| formula | symmetry | theory | calculated smallest direct gap including spin–orbit coupling (SOC) [eV] |
|---|---|---|---|
| Ba4SbAsO | I4mm | r2SCAN+rVV10 | 0.78 |
| PbPdF4 | I4/mcm | r²SCAN | 1.37 |
| BiAs2S4 | P1 | r2SCAN+rVV10 | 1.11 |
| Ba5TeS4 | C2/m | r2SCAN+rVV10 | 2.05 |